{"compound": "amorphous InGaZnO4 (cooled at 270 K/ps)", "system": "In atom (neighbours O at 2.04, 2.06, 2.08 and 2.14 Å; nearest metal Ga at 2.87 Å; 2.43 Å from the defect) at an O vacancy (charge +2; the missing O was bonded to 2 In and 1 Ga; nearest metals Ga at 1.9 Å, In at 2.4 Å, In at 2.6 Å, Ga at 3.5 Å and Ga at 3.5 Å)", "method": "DFT-r2SCAN", "remark": "such values missed their lab check, which had only other elements; a learned potential made the glass", "quadrupole coupling C_Q of ¹¹⁵In [MHz]": 282, "field-gradient asymmetry η": 0.62}
{"compound": "amorphous In2O3", "system": "In atom (bonded to 4 O and 1 H; to 5 O without the defect; 1.86 Å from the defect) at interstitial H (charge -1; as H on metal; nearest metals In at 1.8 Å, In at 1.9 Å, In at 2.8 Å, In at 2.9 Å and In at 3.5 Å)", "method": "LAK on r2SCAN geometries", "remark": "such values missed their lab check, which had only other elements; a learned potential made the glass; usually not the lowest form at this charge", "quadrupole coupling C_Q of ¹¹⁵In [MHz]": -200}